Task: estimate the PET-OMAD-S (machine-learned potential) result for Al2NP (space group #160).
Answer: V/N 15.0 Å3/atom

Task: estimate the DFT (PBEsol) result for NaLi3H4 (space group #221).
Answer: V/N 9.6 Å3/atom

Task: estimate the PBE+D3(BJ) result for Al2PSb (space group #156) (remark: doubtful: it includes the strain energy of another functional's geometry).
Answer: formation enthalpy -0.23 eV atom⁻¹

Task: estimate the r2SCAN+rVV10 result for the (11-20) NiCu2Al4 surface (space group #160) (5.5 Å film).
Answer: WF 4.38 eV

Q: What does DFT (PBEsol) give for the (110) HfZrN2 surface (space group #123) (6.9 Å film)?
A: The D(E) averaged from about 0.2 eV below to about 0.2 eV above E_F is 0.351 states/eV per atom.

Task: estimate the HSE06@PBE result for the (11-20) 2H-GaAs surface (10.0 Å film).
Answer: calculated energy band gap 1.80 eV
In experiments on bulk GaAs (phase not stated), the band gap is 1.42 eV (300 K, from Varshni fit).

Task: estimate the DFT (r2SCAN) result for the (110) B2 AlNi surface (4.1 Å film).
Answer: D(E) averaged from about 0.2 eV below to about 0.2 eV above E_F 0.689 states/eV per atom

Q: What does PET-OMAD-S (machine-learned potential) give for TiNbGe2 (space group Cmmm)?
A: The V/N is 16.1 Å3/atom.